DFT results

Compound, Space group, Theory, V/N [Å^3/atom]
Pb4SnTe2S3, #12, MACE-MPA-0 (machine-learned potential), 30.0
ordered Zn0.25Cd0.75O, #215, GGA-PBE, 15.6
CdSnAsP, #24, LDA, 25.7
ordered Cd0.5Hg0.5S0.5Te0.5, #8, GGA-PBEsol, 29.5